C$_2$N$_2$O$_6$S$_2$ in No. 15, P = 6 GPa by HSE06+D3(BJ) (remark: without LO-TO splitting) => highest zone-center phonon frequency 1809 cm-1
Cd$_2$ZnS$_2$Se in No. 156, P = 6 GPa by DFT-PBEsol (remark: without LO-TO splitting) => highest zone-center phonon frequency 337 cm-1
TiCo$_6$Ge$_5$ in No. 65 by DFT-PBEsol (remark: without LO-TO splitting) => highest zone-center phonon frequency 274 cm-1
Cs$_5$CoSO$_2$ in No. 123 by DFT-PBEsol (remark: without LO-TO splitting) => highest zone-center phonon frequency 740 cm-1
ScRuZn5 in P4/mmm by DFT-HSE06 (remark: without LO-TO splitting) => highest zone-center phonon frequency 260 cm-1
Pd$_2$AgCu$_3$ in No. 123 by MACE-MPA-0 (machine-learned potential) (remark: without LO-TO splitting) => highest zone-center phonon frequency 197 cm-1
Mn3FePdNi3 in P4mm by MACE-MPA-0 (machine-learned potential) (remark: doubtful: it relaxed to a cell whose proportions differ from the given one's by over 8%; without LO-TO splitting) => highest zone-center phonon frequency 234 cm-1
CsRbMg$_2$Bi$_2$ in No. 99 by PET-MAD-S 1.6 (machine-learned potential) (remark: without LO-TO splitting) => highest zone-center phonon frequency 247 cm-1